Computed values

| crystal | symmetry | system | functional | result | lab value |
|---|---|---|---|---|---|
| Pd6AlSe2 | I4mm | - | DFT (r2SCAN) | energy of formation -0.4 eV per atom | - |
| monoclinic Ba$_{2}$GeTe$_{2}$Se$_{2}$ | P2$_{1}$/m | - | r²SCAN with independent particles and HSE06's gap | spread of the onset of absorption between polarisations 0.54 eV; electronic permittivity by independent particles 6.49; limiting solar efficiency of a film 500 nm thick 20.8 %; absorption coefficient at 589 nm 1.34 per μm | - |
| monoclinic HfTi$_{3}$O$_{8}$ | P2/c | - | hybrid DFT (HSE06) | volume 11 Å³ per atom | - |
| orthorhombic Mg$_{3}$TeSe$_{2}$(001) surface | Immm | - | r²SCAN+rVV10 | surface energy 0.5 J/m² | - |
| monoclinic Na$_{2}$ZnPtO$_{4}$ | P2/c | temperature: 600, bands: hse06, doping: 19 | r²SCAN's bands fitted to HSE06's (with spin-orbit coupling) | band gap of the bands used, in HSE06 with spin-orbit coupling, negative for an overlap 3.65 eV | - |
| orthorhombic Ca$_{3}$Zn$_{8}$Al$_{3}$ | Immm | - | DFT (r2SCAN) | density 4.64 g/cm³; energy above competing phases 21 meV/atom; cohesive energy 2.35 eV/atom; states at Fermi level 0.36 per eV per atom | - |
| Lu2PdSi3 | Pmm2 | - | DFT (r2SCAN) | energy of formation -0.8 eV per atom | - |
| triclinic CaGeO$_{3}$ | P$\bar{1}$ | - | DFT (r2SCAN) | density 3.94 g/cm³; energy above competing phases 25 meV/atom; cohesive energy 5.38 eV/atom | density 3.75 g/cm³ (wollastonite type) |